Calculated properties

1. SiO2 film on the Si(110) substrate in model 2, Si atom (bonded to 1 H at 1.49 Å and 3 Si at 2.28 to 2.34 Å; 2.1 Å into the Si from the interface) in a stack: r2SCAN ΔSCF on HSE06 geometries (remark: atoms' shifts narrowly missed their lab check; one small model of the interface; the frozen core made Si's shifts 12% too large in test molecules) Si 2p XPS peak shift towards higher binding energy from the average position inside the elemental silicon -0.02 eV